| Formula | Space group | System | Functional | Result |
|---|---|---|---|---|
| HfTi2SiO8 | Cmmm | - | PBEsol0 | computed bandgap energy 4.06 eV |
| Mn2FeCo | R3m | (11-20) surface, 3.6 Å film | MEAM (force field) | γ_surf 1.87 J m-2 |